| formula | symmetry | case | method | remark | result | experimental value |
|---|---|---|---|---|---|---|
| high quartz (SiO$_2$) | - | -2.4% biaxial strain in (0001), no Poisson relaxation | r2SCAN+rVV10 | - | strain energy per atom 15.81 meV atom⁻¹; ⟨σ$_∥$⟩ (tension positive) -7.471 GPa | - |
| TaWCo$_6$ intermetallic | P$\bar{6}$m2 | +2.4% strain along [11$\bar{2}$0], no Poisson relaxation | DFT-PBEsol | - | ⟨d$_{NN}$⟩ 2.476 Å; d$_{min}$(Co–first shell) 2.425 Å; first-shell Co bond distance (max.) 2.756 Å | - |
| PdAu intermetallic | R$\bar{3}$m | - | DFT-PBEsol | - | lattice parameter a 2.830 Å; unit-cell parameter c 13.77 Å; calculated density 15.82 g/cc; ⟨d$_{NN}$⟩ 2.818 Å; d$_{min}$(Au–first shell) 2.818 Å; first-shell Au bond distance (max.) 2.830 Å | - |
| zirconium titanium oxide (ZrTi$_3$O$_8$) | C222 | under uniaxial strain of -2.4% in the [001] direction | rigid-ion Morse (force field) | - | strain energy per atom 4.935 meV atom⁻¹; σ (uniaxial, tension positive) -5.369 GPa | - |
| SiSn | Fmmm | -2.4% equibiaxial strain in (010) | rSCAN | - | mean atomic volume 27.6 Å³ per atom | - |
| magnesium zinc oxide (MgZn$_5$O$_6$) | P3m1 | - | SCAN | doubtful: it includes the strain energy of another functional's geometry | enthalpy of formation -1.88 eV/atom | - |
| GaAlSe3 | C2/m | at 2 GPa | HSE06@PBE | - | theoretical electronic band gap 1.08 eV | - |
| Nb$_3$W$_4$Mo intermetallic | Cmm2 | +2% equibiaxial strain in (001) | vdW-DF | - | mean atomic volume 17.6 Å³ per atom | - |
| barium mercury oxide (BaHgO$_2$) | R$\bar{3}$m | - | DFT-PBEsol | - | Voigt–Reuss–Hill shear modulus 12.08 GPa; VRH Young's modulus 33.66 GPa; elastic constant C$_{11}$ 64.36 GPa; elastic constant C$_{12}$ 31.47 GPa; elastic constant C$_{13}$ 45.02 GPa | - |
| W2CuPt | Pmm2 | - | SevenNet-l3i5 (machine-learned potential) | without LO-TO splitting | top zone-centre optical mode 221 1/cm | - |
| cadmium chromium aluminum oxide (CdCrAlO$_4$) | Imma | - | PBE+U | - | enthalpy of formation -2.49 eV/atom | - |
| barium indium tantalum oxide (Ba$_2$InTaO$_6$) | P4/mmm | -0.5% equibiaxial strain in (110) | PET-OMat-S (machine-learned potential) | - | mean atomic volume 14.8 Å³ per atom | - |
| WMo2N3 | P-3m1 | +2% uniaxial strain along [0001] | DFT-PBEsol | - | mean atomic volume 9.9 Å³ per atom | - |
| rutile HfO2 | P42/mnm | - | DFT (LDA) | - | lattice parameter a 4.777 Å; unit-cell parameter c 3.180 Å; calculated density 9.634 g/cc; ⟨d$_{NN}$⟩ 2.060 Å | HfO2 (tetragonal, P42/nmc): density 10 g/cm³ (high-temperature form) |
| Rb2NaSbCl6 | Fm-3m | in the Rb2CuSbCl6 lattice | HSEsol | - | theoretical lowest direct band-gap energy E$_{dir}$ 4.035 eV | - |
| Si6C4SnGe | P1 | +1% biaxial strain in the (001) plane | DFT (r2SCAN) | - | average DOS within approximately ±0.4 eV of the Fermi level 0.197 states/eV per atom; ⟨σ$_∥$⟩ (tension positive) 2.624 GPa | - |
| marcasite-type RuP$_2$ | Pnnm | - | DFT-PBEsol | - | conduction-band effective mass 0.66 mₑ | - |
| cerium hafnium oxide (Ce$_2$HfO$_6$) | P$\bar{3}$m1 | - | DFT-PBEsol | doubtful | minimum distance from Hf to any other atom 2.113 Å | - |
| TiSnS$_2$Se$_2$ | Cm | - | DFT-PBE | - | lattice parameter a 12.71 Å; b-axis length 7.644 Å; unit-cell parameter c 7.130 Å; calculated density 4.433 g/cc; ⟨d$_{NN}$⟩ 2.493 Å; angle between the a and c axes of the conventional cell 122.8 ° | - |
| TaSbO$_5$ | I4mm | at 3 gigapascals | DFT (r2SCAN) | - | theoretical lowest direct band-gap energy E$_{dir}$ 2.542 eV | - |
| gold indium antimonide (Au$_4$In$_7$Sb) | Amm2 | under uniaxial strain of +1.5% in the [010] direction | DFT-PBEsol | - | lattice parameter a 4.629 Å; b-axis length 9.465 Å; unit-cell parameter c 13.02 Å; calculated density 9.979 g/cc; ⟨d$_{NN}$⟩ 2.831 Å; d$_{min}$(Sb–first shell) 2.849 Å | - |
| Cl6Cs2Ru | Fm-3m, No. 225 | under uniaxial strain of +0.75% in the [001] direction | DFT-PBEsol | - | mean atomic volume 28.6 Å³ per atom | - |
| indium gallium scandium nitride (In$_2$Ga$_3$ScN$_6$) | P3m1 | - | PET-OMAD-S (machine-learned potential) | - | bulk elastic modulus 152 GPa | - |
| BaPt$_5$ intermetallic | P6/mmm | +1.5% equibiaxial strain in (0001) | SCAN | - | average DOS within approximately ±0.2 eV of the Fermi level 0.526 states/eV per atom | - |